DFT results

Calculations on C on O's site next to a vacancy of O in alpha-Al2O3 (R-3c) (charge -1, spin 1/2, about C1 symmetry, nucleus: Al with 5 O at 1.89 to 2.08 Å and 1 C at 1.91 Å, 5.68 Å from the atom with the most spin) with PBEsol on HSE06 geometries yield a quadrupole coupling eQVzz/h of ²⁷Al of -11.5 MHz and a net spin on the atom (in its Voronoi cell) of 0.037 electrons.